DFT results

Crystal & Space group & Case & Functional & Result \\
\hline
BaGeSi3O9 & P-6c2 & N on O's site, site 6k at 0.41 0.26 0.25, in the growth that favours it most & r2SCAN with HSE06 band edges & defect formation energy at the valence band maximum (q = +2) 1.78 eV; defect formation energy at the valence band maximum (q = 0) 3.18 eV; defect formation energy at the valence band maximum (q = -1) 5.55 eV \\
β-brass (CuZn) & Pm$\bar{3}$m & (111) face, terminated by half a layer of Zn over Cu & DFT-r2SCAN & work function 4.46 eV \\